OH-terminated α-cristobalite SiO$_{2}$(101) bearing 4.9 single Si–OH groups per square nanometer, C atom (in C7H19HfN2O; bonded to 3 H and N; 3.9 Å above the adsorbate-free surface's top heavy atom) of the adsorbed product of the step O-Hf(NEtMe)3* + MeOH → O-Hf(NEtMe)2(OMe)* + HNEtMe (earlier: Hf(NEtMe)4 binds at O-H and loses NEtMe as HNEtMe), coverage 0.61 × 10¹⁴ cm⁻²; PBEsol ΔSCF on r²SCAN+rVV10 geometries (remark: not checked against measurements; the product may have lower forms); C 1s core-level shift relative to C bonded to 3 H and one N in gas-phase Hf(NEtMe)4: -0.16 eV
a-InGaZnO$_{4}$, Zn atom (with a share of the trapped electrons; neighbours O at 1.85, 1.88 and 1.95 Å; nearest metal In at 2.89 Å; 3.29 Å from the defect) at an O vacancy (charge 0; the missing O was bonded to 2 Ga and 1 Zn; nearest metals In at 2.1 Å, Zn at 2.1 Å, Ga at 2.2 Å, Ga at 2.9 Å and In at 3.2 Å); LAK on r²SCAN geometries (remark: such values missed their lab check; a learned potential made the glass); C_Q(⁶⁷Zn): 50.9 MHz; asymmetry parameter of the nuclear quadrupole interaction: 0.49
titanium disilicide (TiSi$_{2}$) [Fddd], diffusion of interstitial sulfur, in its equilibrium configuration S kicks out a host Si and occupies its site, along the fastest diffusion direction [001] (a shortest, c longest), S$_{2}$ pressure of 1 bar, assuming a dilute solution and no compound formation; PBEsol + harmonic transition-state theory on rescaled r²SCAN geometries and vibrations (remark: not checked against measurements); log10 P (permeability in atoms/m/s, T = 100 °C): -16.5; log10 P (permeability in atoms/m/s, T = 400 °C): -1.2; log10 P (permeability in atoms/m/s, T = 800 °C): 5.9
reaction Ir(C2H4)(acac)* → Ir(acac)* + C2H4* on Ir(211), acac: acetylacetonate; RPBE//rev-vdW-DF2 (remark: this method puts whole depositions too far uphill); reaction energy with each species adsorbed separately: -0.50 eV
m-hafnium oxide, ruthenium-on-hafnium substitution (Ru$_{\mathrm{Hf}}$), μ$_{tot}$(q = -1) = 1 μB, μ$_{tot}$(q = -2) = 0 μB; DD-r²SCAN (remark: such values missed their lab check); photoluminescence linewidth at 0 K for recombination of a conduction-band electron with the defect in charge state -1: 0.51 eV
SbSnTi [Fddd], structure optimized with r2SCAN, axes chosen so that c > b > a; PBEsol + Boltzmann transport with a constant relaxation time (remark: the same calculation in r2SCAN missed its lab check on Hall coefficients for a constant mean free path; the mean Hall coefficient's sign depends on the scattering that is assumed); ordinary R$_{H}$ at 295 K (H ∥ a, low-field limit, negative if electron-like): -1.65 ×10⁻¹⁰ m³/C; ordinary Hall effect (OHE) coefficient in a weak b-axis magnetic field at 295 K (negative for electrons): -9.27 ×10⁻¹⁰ m³/C; ordinary part of the weak-field Hall coefficient at 295 K for H//c (R$_{H}$ < 0 if electron-like): -3.18 ×10⁻¹⁰ m³/C; ordinary ⟨R$_{H}$⟩ (295 K, B → 0, orientation average): -4.70 ×10⁻¹⁰ m³/C
amorphous 4:2:3 indium-gallium-zinc oxide, O atom (bonded to 4 In; 3.10 Å from the defect) at interstitial H (charge -1; as a hydroxyl; nearest metals Zn at 2.3 Å, Zn at 2.5 Å, Zn at 2.7 Å, In at 2.7 Å and In at 2.8 Å); HSE06 on r²SCAN geometries (remark: such values missed their lab check; a learned potential made the glass; it may ionize in a larger cell; metals trap two of the electrons, and in HSE06 such forms are almost never as stable as charge +1); oxygen-17 quadrupolar coupling C_Q: -2.29 MHz
surface reaction CHCHCCH_ads → CHCHC_ads + CH_ads over Rh(111); r²SCAN+rVV10//rev-vdW-DF2 (remark: not checked against measurements; the slab's lower magnetic state isn't used); reaction energy with each species adsorbed separately: -0.24 eV
the aqueous cleavage of the Si-O bond of Si(OH)3-OAl(OH)2(H2O) (a cluster model of a silicate of Al) by HF, 3 further explicit waters, etchant at 1 mol/L, associative path; ωB97M-V/C-PCM//B3LYP-D4 (remark: this method missed its lab check; includes the metal's uptake of water; the metal may hold too few waters; forms with a further bridge, which can be much lower, were left out); ΔG(TS4) vs. separated reactants (2 H transfers, 25 °C): 19.2 kJ/mol; G$_{rel}$ of the 4th intermediate (adduct, 25 °C, separated reactants as reference): 1.8 kJ/mol; Gibbs energy at 25 °C of the fifth transition state, in which the silicon–oxygen bond breaks, measured from the separate reactants: 4.7 kJ/mol; Gibbs energy ΔG of the post-reactive complex relative to the reactants at infinite separation (25 °C): -8.1 kJ/mol
elementary step CCH$_{2}$CH$_{2}$CCCH$_{2}$CHC* + * → CCH$_{2}$CH$_{2}$CCCHCHC* + H* on Ru(0001); RPBE//rev-vdW-DF2 (remark: not checked against measurements); reaction energy with each species adsorbed separately: -0.02 eV
ionizing electron–W(CO)$_{2}$(NO) collision in the gas phase that yields the W(CO)$_{2}$ cation, a neutral NO fragment and 2 free electrons; CCSD(T)//ωB97X-D3(BJ) (remark: not checked against measurements; a large triples correction; a ground state's spin is unsure); reaction threshold energy from thermochemistry at 0 K: 10.64 eV
slab model of the cubic ZrO$_{2}$ (110) surface (Fm-3m, free-standing, 7 cation layers), pristine surface, fixed symmetry; HSE06 on r²SCAN+rVV10 geometries (remark: this method missed its lab check; keeps its phase only while its symmetry is held; the k-mesh can miss a band edge); average bulk-referenced IP of the two surfaces: 6.24 eV
gas-phase reaction BiHMe2 → BiMe2 + H; CCSD(T)//PBE0-D3(BJ) (remark: not checked against measurements); BDE_298: 248.7 kJ/mol
HF/α-Al$_{2}$O$_{3}$(0001) adsorption system (0.7 molecules nm⁻², initially clean surface), 1.37 nm² slab cell; r²SCAN+rVV10; change in the vacuum level from the unmodified surface, with potentials aligned deep in the slab: 0.59 eV
BaAu2In2 [Pnma], r2SCAN structure, axes b < a < c; HSE06 hybrid DFT; average Fermi velocity: 5.73 ×10⁵ m/s
the rock-salt TiN(001) / fcc Al(111) junction, listed from the bottom up, matched at 10:12 surface cells, strained by up to 3%, close-packed rows parallel; r²SCAN + Landauer transport (remark: this method missed its lab check on sharp joins of pure metals; an idealized interface); resistance-area product: 1.08 fΩ m²; average interface reflection coefficient for electrons coming from the TiN below: 53.3 %; average probability that an electron coming from the upper Al is reflected: 60.7 %; specific Landauer conductance (per unit area): 0.5268 ×10¹⁵ S/m²
Ge$_{2}$SrZn$_{2}$ [I4/mmm], cell and coordinates from the r²SCAN meta-GGA; HSE06 + Boltzmann transport with a constant mean free path (remark: the same calculation in r2SCAN missed its lab check); ordinary R$_{H}$ at 295 K (H ∥ a, low-field limit, negative if electron-like): 4.28 ×10⁻¹⁰ m³/C; ordinary part of the weak-field Hall coefficient at 295 K for H//c (R$_{H}$ < 0 if electron-like): 1.24 ×10⁻¹⁰ m³/C; ordinary ⟨R$_{H}$⟩ (295 K, B → 0, orientation average): 3.26 ×10⁻¹⁰ m³/C
gallium nitride (GaN), chlorine-on-nitrogen substitution (Cl$_{\mathrm{N}}$), lowest-energy configuration for each charge state; HSE06 hybrid DFT (remark: not checked against measurements); relaxation volume for q = +2, E$_{F}$ at the VBM: 14.7 Å3; relaxation volume ΔV$_{rel}$ of the +2 charge state, Fermi energy at the conduction band edge: 26.9 Å3; slope of defect formation energy vs. (001) biaxial tensile strain, charge state +2, Fermi level at VBM: -330 meV/%; strain coefficient of the formation energy for uniaxial stress along [100], tension positive, charge state q = +2, E$_{F}$ = VBM: -112 meV/%
clean silicon (001) 2×1 surface under an equibiaxial in-plane strain of −3.0%, reaction Sb (adatom) + Si (top layer) → Sb (top layer) + Si (adatom) (an adatom's exchange into the top layer), in-plane supercell area 2.22 nm²; RPBE//r²SCAN+rVV10 (remark: not checked against measurements); ΔE‡: 1.04 eV; reverse activation barrier E$_{a}$(rev): 1.17 eV
AlCl3 on Si(111) whose top Si atoms each carry one OH, 0.87 intact molecules per nm²; r²SCAN+rVV10 (remark: not checked against measurements; an idealized termination); adsorption energy E$_{ads}$, with ½ E(Al$_{2}$Cl$_{6}$) as the adsorbate reference: -1.21 eV
bixbyite indium oxide [Ia$\bar{3}$], sodium-on-indium substitution (Na$_{\mathrm{In}}$), charge -1, spin 1/2, on the In site with 6 O at a mean 2.18 Å, about C1 symmetry, nucleus: In with 6 O at 2.08 to 2.40 Å, 2.4 Å from the atom with the most spin; PBEsol on HSE06 geometries (remark: this charge is never the stable one); NQCC of ¹¹⁵In: 108 MHz; local spin population from Voronoi analysis: -0.002 electrons
carbon (C) [Fd$\bar{3}$m], sheared along [11$\bar{2}$] on the (111) plane with hydrostatic pressure held at 4 GPa, remaining stresses relaxed, stress and strain referenced to the hydrostatically compressed crystal; HSE06 on r²SCAN geometries (remark: not checked against measurements); estimated ideal shear strength (ISS) at the peak strain from r2SCAN: 105.5 GPa
isolated system of one neutral boron atom and one neutral iron atom, lowest state found, E(AB) − E(A) − E(B); scalar-relativistic MP2 (remark: not checked against measurements); interaction energy ΔE$_{int}$ at 0.35 Å: 755.8 eV; interaction energy ΔE$_{int}$ at 0.4 Å: 538.8 eV; interaction energy ΔE$_{int}$ at 0.45 Å: 394.6 eV; interaction energy ΔE$_{int}$ at 0.5 Å: 291.7 eV; interaction energy ΔE$_{int}$ at 0.6 Å: 158.1 eV; interaction energy ΔE$_{int}$ at 0.7 Å: 85.73 eV
reactant complex of the gas-phase protolysis Rh(cod)Cp + HCl → Rh(cod)Cl + CpH, singlet; cod: 1,5-cyclooctadiene; ωB97X-D3(BJ); Rh–C separation for the bond that undergoes scission in the reaction: 2.20 angstrom; rhodium-carbon bond order from Mayer analysis for the bond that the reaction breaks: 1.87; H–Cl separation for the bond that undergoes scission in the reaction: 1.30 angstrom; hydrogen-chlorine bond order from Mayer analysis for the bond that the reaction breaks: 0.89; Rh-Cl bond distance (bond that forms during the reaction): 3.83 angstrom; Mayer bond order of the Rh–Cl bond formed in the reaction: 0.04